PBEsol predicts that ZrAu<sub>4</sub>Ag (No. 12) has a Hill-averaged shear modulus G<sub>H</sub> of 37.23 GPa, a Young's modulus (Voigt–Reuss–Hill average) of 103.4 GPa, a VRH Poisson's ratio of 0.388, a polycrystalline P-wave velocity of 3.623 km/s, a polycrystalline transverse sound velocity of 1.548 km/s and a θ<sub>D</sub> from elastic constants of 200.3 K.